First-principles data

Task: estimate the r²SCAN result for Sc<sub>3</sub>NbPt<sub>12</sub> (P4/mmm, no. 123).
Answer: shortest Nb–Pt distance 2.77 Å, NN Pt–Pt separation 2.77 Å and shortest Sc–Pt distance 2.77 Å

Q: What does r²SCAN give for W<sub>4</sub>Ir<sub>5</sub>Zn (P4/mmm, no. 123)?
A: The shortest Ir–Zn distance is 2.67 Å and the shortest W–Ir distance is 2.68 Å.

Task: estimate the r²SCAN result for Ca<sub>2</sub>NiSi (Amm2, no. 38).
Answer: shortest Ni–Si distance 2.22 Å, shortest Ca–Ni distance 2.88 Å and shortest Ca–Si distance 2.89 Å

Task: estimate the r²SCAN result for TiPd<sub>3</sub>Sn (Cmcm, no. 63).
Answer: shortest Ti–Pd distance 2.65 Å and shortest Pd–Sn distance 2.69 Å

Q: What does r²SCAN give for delta-Cr?
A: The NN Cr–Cr separation is 2.25 Å.

Task: estimate the r²SCAN result for Na2PuSnS4 (P2/m).
Answer: shortest Sn–S distance 2.74 Å, shortest Pu–S distance 2.77 Å and shortest Na–S distance 2.92 Å

Q: What does r²SCAN give for PtSi (P63/mmc)?
A: The shortest Pt–Si distance is 2.52 Å.

Task: estimate the r2SCAN+rVV10 result for Rb2BaCdBi2 (Pmc21).
Answer: shortest Cd–Bi distance 3.07 Å, shortest Rb–Bi distance 3.53 Å and shortest Ba–Bi distance 3.54 Å

Task: estimate the r2SCAN+rVV10 result for BaCaAu<sub>4</sub>Bi<sub>2</sub> (R-3m, no. 166).
Answer: shortest Ca–Au distance 2.92 Å, shortest Au–Bi distance 3.01 Å and shortest Ba–Au distance 3.33 Å

Task: estimate the r²SCAN result for Nb<sub>6</sub>NiPd (I4/mmm, no. 139).
Answer: NN Nb–Nb separation 2.79 Å, shortest Nb–Ni distance 2.79 Å and shortest Nb–Pd distance 2.79 Å

Task: estimate the r²SCAN result for HfZrTiNi<sub>4</sub>As<sub>4</sub> (Pm, no. 6).
Answer: shortest Ni–As distance 2.35 Å, shortest Hf–As distance 2.58 Å, shortest Ti–As distance 2.66 Å and shortest Zr–As distance 2.70 Å

Task: estimate the r²SCAN result for quaternary Heusler MnCoNiSn (F-43m).
Answer: shortest Co–Sn distance 2.61 Å, shortest Mn–Co distance 2.61 Å and shortest Mn–Ni distance 2.61 Å